Computed values

At the HSE06 level, ZnInGaO₄ (space group P2₁/m) shows a net spin moment of 0.00 μ_B/atom.
At the r2SCAN level, InRuO4 (space group P2/c) shows a mean atomic volume of 11.6 Å³/atom.
At the r2SCAN level, ScIn₃S₆ (space group R3) shows a mean atomic volume of 22.1 Å³/atom.
At the r2SCAN level, Y₅In₂O₂ (space group Imma) (wavelength: 633, thickness: 10) shows a b* of 3, a C*ab of 4, a solar-weighted absorptance of a planar surface of 52 %, a daylight transmittance at a film thickness of 10 nm of 33 %, a photon-energy span of the hyperbolic band of 0.00 eV and a difference in %R between polarizations (λ = 633 nm) of 5 points.